Calculations on RhLaSi [P4/nmm] with DFT (PBE) yield a density of 6.96 g/cm³, an energy above competing phases of 24 meV/atom, a cohesive energy of 5.78 eV/atom and a states at Fermi level of 0.58 per eV per atom.